Simulation summary

| Formula | System | Theory | Remark | Result |
|---|---|---|---|---|
| hydroxylated (11̄02) surface of α-Al₂O₃ at OH coverages of 4.1 nm⁻² (terminal) and 4.1 nm⁻² (bridging) | band of the antisymmetric C-H stretch of CH3 bonded to Si (6 modes per cell) at the reacting site after the step O-H* + SiMe3(NMe2) → O-SiMe3* + HNMe2, 1.2 nm² cell | rev-vdW-DF2 | the product may have lower forms | avg. bond length (stretching bonds) 1.104 angstrom |
| MoO₂I₂(ads) on H-precovered Mo(321) with an H areal density of 10.8 × 10^14 cm⁻² | 1.11 nm² cell | rev-vdW-DF2 | this method missed its lab check on clean surfaces; the layer rearranges into a higher form than its reference, and a lower one may exist; it may split as it lands | adsorption energy, with more negative values meaning stronger binding -5.30 eV; change in E_ads with respect to the pristine surface (positive = less strongly bound) 1.76 eV |
| clean (101) face of TiO₂ in the anatase structure | Si atom (bonded to O and 3 C) of intact adsorbed SiMe3(OMe), coverage 0.86 per nm² | r²SCAN ΔSCF on r²SCAN+rVV10 geometries | its lab check passed, but had no case like this | binding energy Eb of the silicon 2p3/2 level with respect to the vacuum level of the surface without adsorbates (calibrated to one measured line) 106.72 eV |
| addition reaction MoO₂Cl₂ + GeH₄ → Mo(GeH₃O)(OH)Cl₂ in the gas phase | - | ωB97X-D3(BJ) | - | ΔS‡ (298 K, 1 bar, singlet path, vs. separated reactants) -145.0 J/(mol K); ΔZPE‡ (singlet, relative to separated reactants) 0.0 kJ/mol |